Simulation summary

HISS gives the (010) surface plane of BiCuO2 (space group C2/m, No. 12) (9.0 Å slab) an ionization energy of 5.36 eV.
r2SCAN+D3(BJ) predicts that the Se_{S} defect (3-fold site) in Bi3S4 (space group R-3m, No. 166) (site fraction 1/16) has a substitution energy of 0.04 eV.